cobalt aluminum germanide CoAl6Ge2 in #189, P-62m order with 42% unlike pairs
functional: LDA
remark: doubtful: it includes the strain energy of another functional's geometry
ΔEf: -0.04 eV per atom

Ti-Ni-Al compound TiNi4Al5 in #123, +2% biaxial strain in the (001) plane
functional: LDA
near-Fermi-level density of states (DOS, window half-width ≈ 0.2 eV): 0.499 states/eV per atom

TaW7 in I4/mmm
functional: HSE06
near-Fermi-level density of states (DOS, window half-width ≈ 0.2 eV): 0.264 states/eV per atom
Hill-averaged shear modulus GH: 157.0 GPa
polycrystalline Young's modulus (Hill): 403.9 GPa
c11: 521.4 GPa
c12: 234.4 GPa
c13: 191.6 GPa

cesium manganese fluoride Cs2MnF4 in #139
functional: PBEsol
calculated electronic band gap: 1.84 eV

CH4N2Se in #26, on the lattice of CH4N2S
functional: PBEsol+D3(BJ)
remark: doubtful: a control may not isolate what it is meant to, or may not be quite as described
effective mass of electrons: 1.34 m_e

lead strontium titanium oxide PbSrTi2O6 in #123, at 2 GPa
functional: mBJ
remark: doubtful
hole effective mass mh* harmonically averaged over directions: 0.965 m_e

W2Re3S6Se4 in #8
functional: LAK
near-Fermi-level density of states (DOS, window half-width ≈ 0.4 eV): 0.309 states/eV per atom

lead magnesium oxide Pb3MgO in #221
functional: r2SCAN+rVV10
average volume per atom: 24.7 Å^3/atom